First-principles data

amorphous-phase SnO2, one N2 molecule, at one cell's bottleneck, in a ring of 5 Sn and 5 O atoms, centred 1.75 Å from the nearest atom of the undisturbed glass, closest contact N to O 2.25 Å / transition-state theory on r²SCAN+rVV10 (remark: not checked against measurements; a learned potential made the glass; bonds of the glass change; for the intact gas, which may also react with the glass; uncertain by an order of magnitude or more; a real film may be far more permeable) / log₁₀[P/(mol m⁻¹ s⁻¹ Pa⁻¹)] (that cell, dilute gas, 25 °C) -100.4 / log₁₀[P/(mol m⁻¹ s⁻¹ Pa⁻¹)] (that cell, dilute gas, 200 °C) -69.1 / log₁₀[P/(mol m⁻¹ s⁻¹ Pa⁻¹)] (that cell, dilute gas, 400 °C) -53.1
amorphous-phase LaAlO3, one H2O molecule / transition-state theory on r²SCAN on r²SCAN+rVV10 geometries (remark: not checked against measurements; a learned potential made the glass; may hold only below about 10^-5 Pa; for the intact gas, which may also react with the glass; may be too low, as a cell with no path isn't counted; uncertain by an order of magnitude or more; a real film may be far more permeable; in some cells the gas reacts beyond the saddle, or one of the path's saddles is unconfirmed, so the barrier may be too low, or a lower path may be missing) / lg permeability (mol m⁻¹ s⁻¹ Pa⁻¹), dilute gas, T = 25 °C, median from one cell -47.4
amorphous-phase GeS2, one H2O molecule, at one cell's bottleneck, centred 2.58 Å from the nearest atom of the undisturbed glass, closest contact H to S 2.44 Å / transition-state theory on r²SCAN+rVV10 (remark: not checked against measurements; a learned potential made the glass; may hold only below about 10^3 Pa; what the saddle joins is unconfirmed; the barrier is only a lower bound for its path; one of the path's saddles is unconfirmed, so the barrier may be too low; a lower path may be missing; uncertain by an order of magnitude or more; a real film may be far more permeable) / log₁₀[P/(mol m⁻¹ s⁻¹ Pa⁻¹)] (that cell, dilute gas, 25 °C) -17.4
amorphous-phase Nb2O5, one N2 molecule, at one cell's bottleneck, in a ring of 6 Nb and 6 O atoms, centred 1.72 Å from the nearest atom of the undisturbed glass, closest contact N to O 2.41 Å / transition-state theory on r²SCAN+rVV10 (remark: not checked against measurements; a learned potential made the glass; uncertain by an order of magnitude or more; a real film may be far more permeable) / log₁₀[P/(mol m⁻¹ s⁻¹ Pa⁻¹)] (that cell, dilute gas, 25 °C) -46.9 / log₁₀[P/(mol m⁻¹ s⁻¹ Pa⁻¹)] (that cell, dilute gas, 200 °C) -35.3 / log₁₀[P/(mol m⁻¹ s⁻¹ Pa⁻¹)] (that cell, dilute gas, 400 °C) -29.3
amorphous-phase GeSe2, one H2 molecule, at one cell's bottleneck, in a ring of 10 Ge and 10 Se atoms, centred 2.5 Å from the nearest atom of the undisturbed glass, closest contact H to Se 2.54 Å / transition-state theory on r²SCAN+rVV10 (remark: not checked against measurements; a learned potential made the glass; uncertain by an order of magnitude or more; a real film may be far more permeable) / log₁₀[P/(mol m⁻¹ s⁻¹ Pa⁻¹)] (that cell, dilute gas, 25 °C) -17.0 / log₁₀[P/(mol m⁻¹ s⁻¹ Pa⁻¹)] (that cell, dilute gas, 200 °C) -15.4 / log₁₀[P/(mol m⁻¹ s⁻¹ Pa⁻¹)] (that cell, dilute gas, 400 °C) -14.6